HSE06 run on Zr3Ti2VCu2 (C2, #5) (remark: doubtful: it includes the strain energy of another functional's geometry) finished: E_form = 0.02 eV/atom
r²SCAN run on Ti2Ru2Co2ZnAl (P-4m2, #115) finished: E_form = -0.53 eV/atom
rSCAN run on Na2PbSnO4 (P-6m2, #187) (remark: doubtful: it includes the strain energy of another functional's geometry) finished: E_form = -1.44 eV/atom
PET-OMAD-S (machine-learned potential) run on InAl4P4Sb (R3m, #160) finished: E_form = -0.37 eV/atom
MACE-MPA-0 (machine-learned potential) run on Ta2Cr (I4/mmm, #139) finished: E_form = -0.02 eV/atom
r²SCAN run on Co4IrRhSi2 (P-4m2, #115) (remark: doubtful: it relaxed to a cell whose proportions differ from the given one's by over 8%) finished: E_form = -0.32 eV/atom
r²SCAN run on In2Al3Ga3P6Sb2 (Cm, #8) finished: E_form = -0.39 eV/atom
SevenNet-l3i5 (machine-learned potential) run on GaAsO4 (P2_1/c, #14) finished: E_form = -1.43 eV/atom; vs lab value: GaAsO4 (P3121): formation enthalpy = -240.6 kcal/mol, or -1.739 eV/atom (298 K)